- free pair of neutral boron and yttrium atoms, lowest electronic state found, head-on collision, vs. center-of-mass energy: scalar-relativistic CCSD(T) (remark: not checked against measurements) closest-approach distance at 1 eV 1.660 Å, closest-approach distance at 3 eV 1.515 Å, closest-approach distance at 10 eV 1.281 Å, closest-approach distance at 30 eV 1.050 Å, closest-approach distance at 100 eV 0.804 Å, closest-approach distance at 300 eV 0.576 Å